Computed values

compound	method	remark	result
4H-SiC covered by Zn0.9Sc0.1O1.05	r2SCAN	a learned potential made the glass	insulator density 5.176 g/cm³; insulator's optical permittivity 4.196
rhombohedral Sr3V2O8 (0001)/hexagonal BeO (0001)A	r²SCAN+rVV10	-	work of separation 2.35 J/m²; shortest distance across 1.84 Å; interface dipole -3.15 eV
cubic CaF2 (111) grown on monoclinic PaCl5 (11-1)	r²SCAN+rVV10 with HSE06 band edges	-	valence offset (film less substrate) -2.19 eV; conduction offset (film less substrate) 3.80 eV
ZnGa2O4 (001) with an Ir (111) overlayer	r²SCAN+rVV10	this method failed a lab check: a work of adhesion's change between two substrates	work of separation 1.28 J/m²; work of adhesion (at most twice the metal's surface energy) 1.28 J/m²; contact angle 124 degrees